At the DD-PBE0 level, Si self-diffusion along the Σ11 (113)[1-10] symmetric tilt grain boundary in diamond-cubic Si (defect charge 0) (remark: not checked against measurements; not relaxed in its magnetic state) shows a formation energy of a Si vacancy, E_f^vac of 3.17 eV.